First-principles data

GaRhFeZr (space group F-43m) (+0.75% biaxial strain in the (001) plane) was studied in HSEsol (remark: doubtful), where its computed energy gap equals 0.72 eV.
In the lab, Li2O (Fm-3m) shows a band gap of 8.0 eV (single crystal). Within DSH, antifluorite dilithium oxide is found to have a computed energy gap of 8.96 eV.